Simulation summary

| Formula | Space group | Functional | Remark | Magnetic moment [Bohr magnetons per atom] |
|---|---|---|---|---|
| HfTe2 | P-3m1 | vdW-DF3-opt2 | - | 0.0 |
| SrCa(O2)2 | C2 | r2SCAN+rVV10 | - | 0.0 |
| FeV2O6 | P-1 | r2SCAN+U | - | 0.0 |
| pyrite-type CdS2 | Pa-3 | HSE06 | - | 0.0 |
| Zr3SnO8 | P-43m | GGA-PBEsol | - | 0.0 |
| Rb2CuTaTe4 | Fddd | r2SCAN+rVV10 | - | 0.0 |
| pyrochlore Mn2Sb2O7 | - | r²SCAN | - | 0.0 |
| FeSbSe | P21/c | r2SCAN+rVV10 | - | 0.0 |
| CoPtSn4 | P4/mmm | r²SCAN | - | 0.0 |
| alpha-ThSi2-type LaSi2 | I41/amd | vdW-DF-cx | - | 0.0 |
| Cr3Ta8O24 | Pmm2 | r2SCAN+U | the magnetic order is undecided | 0.1 |
| Fe2Al3Si | Fd-3m | r²SCAN | - | 0.0 |
| Ba2TeF2 | P-3m1 | r²SCAN | - | 0.0 |
| HgPb4 | R-3m | r²SCAN | - | 0.0 |
| LaNiIn4 | Cmcm | r2SCAN+rVV10 | - | 0.0 |
| TbAlH6 | R-3m | r²SCAN | 4f moments left out | 0.0 |
| defect chalcopyrite CdAl2Te4 | I-4 | r2SCAN+rVV10 | - | 0.0 |
| MgGeO3 | P21/c | r²SCAN | - | 0.0 |
| Ca2Co(SO3)3 | P-1 | r2SCAN+U | the magnetic order is undecided | 0.2 |
| RbNaCd3O4 | Cm | r²SCAN | - | 0.0 |
| AuAsO4 | C2/c | r2SCAN+rVV10 | - | 0.0 |
| Fe5Co4 | I4/mmm | r²SCAN | - | 2.4 |
| HoCoSi2 | Cmcm | r²SCAN | 4f moments left out | 0.0 |
| KErTe2 | R-3m | r2SCAN+rVV10 | 4f moments left out | 0.0 |
| Y3Co2Ge3 | Cmcm | GGA-PBEsol | - | 0.0 |
| hexagonal La2O2S | - | r2SCAN+rVV10 | - | 0.0 |
| Bi7Ta3O18 | P1 | r2SCAN+rVV10 | - | 0.0 |
| Sr3(AsO4)2 | R-3m | r2SCAN+rVV10 | - | 0.0 |
| MgZn2Se3 | Imm2 | r²SCAN | - | 0.0 |
| MnVS3 | P-1 | r²SCAN | - | 0.0 |
| Sc2Pt3Ga5 | Cmc21 | r²SCAN | - | 0.0 |
| Pt2PdSi | Cmcm | r²SCAN | - | 0.0 |